DFT results

1. Cu2ZnHfS4 (P-42m, no. 111): DFT-r2SCAN ρ_calc 5.268 g/cm3, average nearest-neighbor distance 2.323 angstrom, lattice parameter a 5.442 angstrom, unit-cell parameter c 5.314 angstrom, mean bond length between the Hf site and its 4 nearest neighbours 2.406 angstrom
2. HgMn2GeO6 (R3, no. 146): DFT-r2SCAN ρ_calc 7.208 g/cm3, average nearest-neighbor distance 1.939 angstrom, lattice parameter a 5.095 angstrom, unit-cell parameter c 14.73 angstrom, mean bond length between the Hg site and its 6 nearest neighbours 2.411 angstrom
3. IrBr2I2 (Cmmm, no. 65): r²SCAN+D3(BJ) ρ_calc 6.999 g/cm3, average nearest-neighbor distance 2.554 angstrom, lattice parameter a 8.242 angstrom, length of lattice vector b 8.828 angstrom, unit-cell parameter c 3.951 angstrom, mean bond length between the Ir site and its 6 nearest neighbours 2.603 angstrom
4. titanium(IV) selenide (R-3m, no. 166): r²SCAN+D3(BJ) ρ_calc 5.074 g/cm3, average nearest-neighbor distance 2.547 angstrom, lattice parameter a 3.533 angstrom, unit-cell parameter c 18.69 angstrom, mean bond length between the Ti site and its 6 nearest neighbours 2.547 angstrom; vs measured: TiSe2 (hexagonal, P-3m1): density = 5.26 g/cm³
5. Pd4Al3Ga3 (Pc, no. 7): DFT-r2SCAN ρ_calc 7.426 g/cm3, average nearest-neighbor distance 2.525 angstrom, lattice parameter a 5.202 angstrom, length of lattice vector b 8.436 angstrom, unit-cell parameter c 7.295 angstrom, angle between the a and c axes of the conventional cell 90.04 deg
6. Ti3Si4 (C2/m, no. 12): DFT-r2SCAN ρ_calc 3.672 g/cm3, average nearest-neighbor distance 2.465 angstrom, lattice parameter a 14.61 angstrom, length of lattice vector b 3.542 angstrom, unit-cell parameter c 4.722 angstrom, angle between the a and c axes of the conventional cell 108.7 deg
7. Ta5In2C3 (R-3m, no. 166): DFT-r2SCAN ρ_calc 13.30 g/cm3, average nearest-neighbor distance 2.358 angstrom, lattice parameter a 3.130 angstrom, unit-cell parameter c 51.66 angstrom, mean bond length between the In site and its 12 nearest neighbours 3.076 angstrom
8. RbYO2 (R-3m, no. 166): DFT-PBEsol ρ_calc 5.121 g/cm3, average nearest-neighbor distance 2.447 angstrom, lattice parameter a 3.462 angstrom, unit-cell parameter c 19.34 angstrom, mean bond length between the Y site and its 6 nearest neighbours 2.300 angstrom; vs measured: a = 3.48, c = 19.5 Å (α-NaFeO2 type)